Nd3Si2O8Cl (space group Pnma), calculated at 300 K by DFT (r2SCAN) => cubic forces at classical thermal displacements percent of harmonic 14, four phonon percent of heat carrying phonons scattering 4, tunnelling percent of conductivity 8
orthorhombic CuGeO3 (space group Pmma) by r2SCAN+rVV10 => percent change of axes for 1 percent of volume (a) 0.84, percent change of axes for 1 percent of volume (b) 0.04, percent change of axes for 1 percent of volume (c) 0.12
Ba5Sb4 (barium antimonide) (space group Cmce), calculated at 300 K by r2SCAN+rVV10 => cubic forces at classical thermal displacements percent of harmonic 22, four phonon percent of heat carrying phonons scattering 6, tunnelling percent of conductivity 15
RbCrSe2 (space group R3m), at 300 K by DFT (r2SCAN) => median speed (heat carriers along the best direction) 1.6 km/s, median lifetime (heat carriers along the best direction) 7.7 ps
Ba2AlRuO6 (barium aluminum ruthenium oxide) (space group R-3m) by DFT (r2SCAN) => rms displacement along one axis at 0 K (Ba) 0.035 Å, rms displacement along one axis at 0 K (Al) 0.045 Å, rms displacement along one axis at 0 K (Ru) 0.029 Å, rms displacement along one axis at 0 K (O) 0.056 Å
RbGeCl3 (space group P21/m), hole carriers by HSE06 + SOC => Seebeck coefficient at 900 K (doping 1e+18 per cm³) 784 μV/K, Seebeck coefficient at 900 K (doping 1e+19 per cm³) 586 μV/K, Seebeck coefficient at 900 K (doping 1e+20 per cm³) 387 μV/K, Seebeck coefficient at 900 K (doping 1e+21 per cm³) 187 μV/K
ZrRhAs (zirconium rhodium arsenide) (space group F-43m), calculated at 600 K by DFT (r2SCAN) => frequency below which heat is carried (50%) 101 cm-1, frequency below which heat is carried (90%) 168 cm-1
Sr2Pb (space group Pnma) by HSE06 + SOC => undoped carriers of each sign (300 K) 8.5e+16 per cm³, undoped carriers of each sign (600 K) 1.2e+18 per cm³, undoped carriers of each sign (900 K) 7.6e+18 per cm³